First-principles data

According to DFT-PBEsol, CoSn₂ (I4/mcm, No. 140) (+3% biaxial strain in the (001) plane) has a lowest optical phonon at the zone centre (negative if imaginary) of 88.39 cm⁻¹.